Task: estimate the r2SCAN result for B substituting for Si at the coincidence interface of C54 TiSi2(001) with Ta-terminated WC-type TaN(0001) (solute coverage of one atom per 1.38 nm², surface unit cells matched 7:19, relative rotation 4.2°, -1.2% and -1.8% strain on TaN, a < b < c setting) (remark: not checked against measurements; an idealized interface, with no sites tried inside the TaN; the host has moments that may be an artifact; the conductor would break within itself first).
Answer: E_seg^FS, substitutional solute from bulk TiSi2 to the TiSi2 fracture surface (negative = bound) -2.02 eV

Q: What does r2SCAN give for the P_Si substitutional defect at the coherent heterointerface of C54 TiSi2(001) and α-quartz SiO2(0001) (O-terminated) (solute coverage of one atom per 0.59 nm², surface unit cells matched 1:1, relative rotation 0.1°, -2.9% and -3.4% strain on SiO2, a < b < c setting) (remark: not checked against measurements; an idealized interface, with no sites tried inside the SiO2; the host has moments that may be an artifact; the conductor would break within itself first; the fracture surfaces are metastable; the bare oxygen-rich face may have a lower form)?
A: The E_seg^FS, substitutional solute from bulk TiSi2 to the TiSi2 fracture surface (negative = bound) is -0.66 eV.